| crystal | space group | theory | result |
|---|---|---|---|
| Bi6GeSe10 | R-3m | r²SCAN+rVV10 | nearest-neighbour Ge–Se distance 2.84 Å; nearest-neighbour Bi–Se distance 2.85 Å |
| ZrSn3F10 | Cmcm | r²SCAN+rVV10 | nearest-neighbour Zr–F distance 2.00 Å; nearest-neighbour Sn–F distance 2.28 Å |
| defect chalcopyrite MgGa<sub>2</sub>Se<sub>4</sub> | - | r²SCAN+rVV10 | nearest-neighbour Ga–Se distance 2.41 Å; nearest-neighbour Mg–Se distance 2.57 Å |
| Sr4FePtO8 | Cmmm | r²SCAN+U | nearest-neighbour Fe–O distance 1.95 Å; nearest-neighbour Pt–O distance 1.97 Å; nearest-neighbour Sr–O distance 2.42 Å |
| ordered Mg<sub>0.75</sub>Hg<sub>0.25</sub>S | #215 | DFT-r2SCAN | nearest-neighbour Mg–S distance 2.45 Å; nearest-neighbour Hg–S distance 2.57 Å |
| Ca3CoMnO6 | C2/c | r²SCAN+U | nearest-neighbour Mn–O distance 1.90 Å; nearest-neighbour Co–O distance 2.11 Å; nearest-neighbour Ca–O distance 2.34 Å |
| AgAl(SO<sub>4</sub>)<sub>2</sub> | #12 | DFT-r2SCAN | nearest-neighbour S–O distance 1.44 Å; nearest-neighbour Al–O distance 1.85 Å; nearest-neighbour Ag–O distance 2.43 Å |
| Sn<sub>2</sub>Sb<sub>2</sub>Se<sub>5</sub> | #164 | r²SCAN+rVV10 | nearest-neighbour Sb–Se distance 2.80 Å; nearest-neighbour Sn–Se distance 2.95 Å |